{"compound": "Ga₆AlN₃P₄", "space_group": "R3m", "system": "neutral N(P) center (site 2 of 4), 56-atom cell, from the pure elements", "method": "LDA", "remark": "doubtful: it includes the strain energy of another functional's geometry", "formation energy [eV]": -0.25}